1. OH-terminated amorphous SiO2 (4.1 OH nm⁻²), bis(ethylcyclopentadienyl)ruthenium adsorbed on a full inhibitor layer of bis(dimethylamino)dimethylsilane (bound by SiMe2(NMe2)2 + H* → SiC4H12N* + C2H7N; 2.1 per nm²), less one molecule per cell,, 1.45 nm² cell: rev-vdW-DF2//r²SCAN+rVV10 (remark: not checked against measurements; one patch of a glass that a learned potential made; the reference layer relaxed to a lower form; the slab has a lower form) molecular adsorption energy (negative if bound) -0.87 eV
2. non-crystalline Ga2O3, O atom (bonded to 4 Ga at 1.91 to 2.23 Å), defect-free, quenched sample 3: r²SCAN with semicore states (remark: such values missed their lab check; a learned potential made the glass) quadrupole coupling C_Q of ¹⁷O 2.35 MHz
3. S substituting for Al at the Σ3 (112)[1-10] symmetric tilt grain boundary in RuAl with the CsCl structure, one solute atom per 0.87 nm²: GGA-PBEsol (remark: not checked against measurements) Rice-Wang change in the work of separation per solute atom (negative if embrittling) (solute at its most stable site on either fracture surface) -1.55 eV
4. Ir(111)-(2×2)-O (θ = 1/4, fcc sites), F atom (in C2F3O2; bonded to C; one of 3 alike) of reacted CF3COOH (split into C2F3O2 (on Ir) and H (on O)), coverage 0.98 per nm²: r²SCAN ΔSCF on r²SCAN+rVV10 geometries (remark: its lab check passed, but had no case like this; other products may be lower) core-level F 1s binding energy (from the Fermi level, calibrated to one measured line) 687.56 eV